Simulation summary

Task: estimate the transition-state theory on optB88-vdW//r2SCAN+rVV10 (no better than guessing on published processes) result for the initial uptake of (2,4-dimethylpentadienyl)(ethylcyclopentadienyl)ruthenium with no inhibitor on bare C54-TiSi2(001) vs. a-SiO2 (4.1 OH/nm²) (precursor supplied at 10 Pa) (remark: r2SCAN+rVV10 missed its lab check on sticking probabilities; first steps on ideal surfaces, not a film's selectivity; one patch of a glass that a learned potential made; the slab has a lower form; this approach missed its lab check on selectivity; uptake on SiO2 is rough; uptake on TiSi2(001) may be too high).
Answer: log10 of the uptake rate on TiSi2(001) over that on SiO2 (250 °C) 4.3 and log10 of the uptake rate on TiSi2(001) over that on SiO2 (350 °C) 3.4